{"formula": "KBa2TlI6", "sg": "R3", "case": "Cs substituting for Ba (site 1 of 2), 1 in 8", "xc": "r²SCAN+D4", "calculated width of the largest electronic gap close to EF [eV]": 3.707, "calculated E_LUMO − E_HOMO [eV]": 0.276}
{"formula": "Ga3Al4PAs6", "sg": "Cm", "case": "Si substituting for Ga (next to 2 As and 2 P), 1 in 6", "xc": "DFT (r2SCAN)", "calculated width of the largest electronic gap close to EF [eV]": 1.200, "calculated E_LUMO − E_HOMO [eV]": 0.000}